Simulation summary

Pb3In2S6 (C2/m) | r²SCAN | cell volume per atom 25.3 Å3/atom